First-principles data

Task: estimate the ωB97X-D3(BJ) result for gaseous GeMe3(OH)⁺ (doublet, cation of: hydroxytrimethylgermane).
Answer: highest methyl ligand spin population (Hirshfeld) 0.67 and unpaired spin population on the hydroxyl ligand from Hirshfeld analysis 0.09

Task: estimate the ωB97X-D3(BJ) result for gaseous GeMe2Cl2⁺ (doublet, cation of: dichlorodimethylgermane).
Answer: highest methyl ligand spin population (Hirshfeld) 0.62 and Hirshfeld spin population per Cl atom 0.08

Q: What does ωB97X-D3(BJ) give for gaseous AlMe2(vinyl)⁺ (doublet, cation of: dimethyl(vinyl)aluminium)?
A: The highest methyl ligand spin population (Hirshfeld) is 0.06 and the Hirshfeld spin population on the ethenyl ligand is 0.85.

Task: estimate the ωB97X-D3(BJ) result for gaseous AlMe3(PH3)⁺ (doublet, cation of: trimethyl(phosphine)aluminium).
Answer: highest methyl ligand spin population (Hirshfeld) 0.76 and Hirshfeld ρ_spin(PH₃) 0.01

Q: What does ωB97X-D3(BJ) give for gaseous BMe2(OiPr)⁺ (doublet, cation of: isopropoxydimethylborane)?
A: The highest methyl ligand spin population (Hirshfeld) is 0.45 and the Hirshfeld spin population on the isopropoxide ligand is 0.20.

Q: What does ωB97X-D3(BJ) give for gaseous SnMe3(NMe2)⁻ (doublet, anion of: (dimethylamido)trimethyltin) (remark: the ion is at best metastable)?
A: The highest methyl ligand spin population (Hirshfeld) is 0.22 and the dimethylamido ligand spin population from Hirshfeld analysis is 0.26.

Q: What does ωB97X-D3(BJ) give for gaseous SnMe3(NHtBu)⁻ (doublet, anion of: (tert-butylamido)trimethyltin) (remark: the ion is at best metastable)?
A: The highest methyl ligand spin population (Hirshfeld) is 0.23 and the Hirshfeld spin population on the tert-butylamido ligand is 0.29.

Task: estimate the ωB97X-D3(BJ) result for gaseous AlMe2(OSiH3)⁺ (doublet, cation of: dimethyl(siloxo)aluminium).
Answer: highest methyl ligand spin population (Hirshfeld) 0.69 and Hirshfeld spin population on the siloxo ligand 0.03